{"compound": "amorphous-phase InGaZnO4", "system": "Ga atom (bonded to 4 O at 1.79 to 1.86 Å), quenched, defect-free, sample ID 8", "method": "r2SCAN with semicore states", "remark": "such values missed their lab check; a learned potential made the glass", "⁷¹Ga quadrupolar coupling constant C_Q [MHz]": -13.6}